First-principles data

compound	symmetry	case	method	remark	result
La3Rh2AgIn3	P-62m	(10-10)-oriented surface, 19.6 Å thick layer	GGA-PBEsol	-	density of states within about 0.2 eV of the Fermi level 0.670 states/eV per atom
PtNi6Zn2	C2/m	(100)-oriented surface, 7.6 Å thick layer	HSE	-	density of states within about 0.2 eV of the Fermi level 0.257 states/eV per atom; spin polarisation near the Fermi level 5.28 %; largest spin moment on one atom 1.025 μB
ScFe6Ge4	R-3m	(0001)-oriented surface, 6.5 Å thick layer	r²SCAN	not the ground state	density of states within about 0.2 eV of the Fermi level 0.612 states/eV per atom; spin polarisation near the Fermi level -5.23 %; largest spin moment on one atom 2.932 μB
TiPtSi2	Pmn21	(010)-oriented surface, 11.1 Å thick layer	GGA-PBEsol	-	density of states within about 0.2 eV of the Fermi level 0.752 states/eV per atom
Ti2Te3	C2/m	-	DFT-LDA	-	density of states within about 0.2 eV of the Fermi level 0.890 states/eV per atom
MnFe4	Fmmm	(001)-oriented surface, 9.9 Å thick layer	HSE	-	density of states within about 0.2 eV of the Fermi level 0.546 states/eV per atom; spin polarisation near the Fermi level -62.33 %; largest spin moment on one atom 3.493 μB
CoZnSn	Ama2	(010)-oriented surface, 8.1 Å thick layer	r2SCAN+rVV10	-	density of states within about 0.2 eV of the Fermi level 0.485 states/eV per atom; spin polarisation near the Fermi level -6.67 %; largest spin moment on one atom 1.774 μB
Mg2Au4CuSn	R-3m	(10-10)-oriented surface, 6.6 Å thick layer	HSE	doubtful	density of states within about 0.2 eV of the Fermi level 0.286 states/eV per atom
Sr2CoOsO6	I4/m	(100)-oriented surface, 11.0 Å thick layer	r²SCAN	doubtful	density of states within about 0.2 eV of the Fermi level 0.253 states/eV per atom; spin polarisation near the Fermi level 4.67 %; largest spin moment on one atom 2.748 μB
Co2Hf3Ge4	C2/m	(010) surface, 4.0 Å film	DFT-LDA	-	density of states within about 0.2 eV of the Fermi level 0.791 states/eV per atom
CsCl-type RhGa	-	(110)-oriented surface, 10.6 Å thick layer	GAM	-	density of states within about 0.2 eV of the Fermi level 0.370 states/eV per atom
Ti2NbMo3	Amm2	-	HSE	-	density of states within about 0.2 eV of the Fermi level 0.632 states/eV per atom